Calculated properties

* rhombohedral CaHfO₃ (R3̄, No. 148), (112̄0) slab, film 5.5 angstroms in thickness: AM05 electron affinity (EA) 1.62 eV
* InGa2AsSb2 (Cm), (010) surface, 4.3 Å film: DFT-LDA electron affinity (EA) 3.88 eV
* orthorhombic SrCaHgP₂ (Cmc2₁, No. 36), (010) slab, film 8.3 angstroms in thickness: vdW-DF3-opt1 electron affinity (EA) 2.38 eV
* Ba2Si (Pnma), (001) surface, 14.9 Å film: hybrid DFT (HSE06) electron affinity (EA) 1.77 eV
* AgPbI3 (Cmc21), sheet, 1 layer: HSE12s electron affinity (EA) 3.67 eV
* Hg3Zn2Te5 (Imm2), (100) surface, 6.7 Å film: DFT (PBEsol) electron affinity (EA) 3.91 eV
* orthorhombic Pb₄CdS₅ (Immm, No. 71), (010) slab, film 11.7 angstroms in thickness: HSE12s electron affinity (EA) 2.99 eV
* lisiguangite (CuPtBiS₃), (001) slab, film 6.2 angstroms in thickness: hybrid DFT (HSE06) electron affinity (EA) 4.07 eV